Computed values

We ran DFT (r2SCAN) on zeta-Mn2N [Pbcn] and found that its stabilization energy of the best altermagnetic state over the best non-altermagnetic state is -35.7 meV per magnetic atom.
When spinel Fe2O4Zn is calculated with DFT (r2SCAN), the stabilization energy of the best altermagnetic state over the best non-altermagnetic state is -11.1 meV per magnetic atom.
We ran r2SCAN+U on hexagonal Mo3Ni2O8 [#186] and found that its stabilization energy of the best altermagnetic state over the best non-altermagnetic state is -1.2 meV per magnetic atom.
When tetragonal CrGeO4 [#109] is calculated with r2SCAN+U, the stabilization energy of the best altermagnetic state over the best non-altermagnetic state is -97.7 meV per magnetic atom.